{"compound": "Sn2Nb2O7", "space_group": "I-42d, no. 122", "method": "HSE06", "theoretical direct gap Eg^dir [eV]": 1.23}